Computed values

When the etch step (*O)3Si(OH) + SF4(g) → (*O)3SiF + SF3(OH)(g) (SF4 replacing OH) on a-SiO2 surface, OH coverage 4.1 nm⁻² (initial first coordination shell of one Si: four O neighbors at 1.59, 1.61, 1.64, 1.65 Å, in-plane cell area 1.45 nm²) is calculated with ωB97M-V//r²SCAN+rVV10 with a CCSD(T) cluster correction (remark: r2SCAN+rVV10 missed its lab check on barriers; one patch of a glass that a learned potential made; one site of one small amorphous model; the surface is metastable, as it has a lower form), the activation barrier (from the adsorbed state) is 1.26 eV, the transition-state energy (relative to the separated reactants) is 0.82 eV and the reverse barrier (from the adsorbed products) is 1.47 eV.
When the reaction C2H4(g) → C2H4* (addition to dangling bonds; one C atom bonds to each site) at the two atoms of one dimer (bare Si and bare Si) on clean Si(001) 2×1 (2.36 nm² surface cell) is calculated with HSE06-D3(BJ)//r²SCAN+rVV10 (remark: r2SCAN+rVV10 missed its lab check on barriers), the activation barrier (from the adsorbed state) is 0.10 eV, the transition-state energy (relative to the separated reactants) is -0.77 eV and the reverse barrier is 1.60 eV.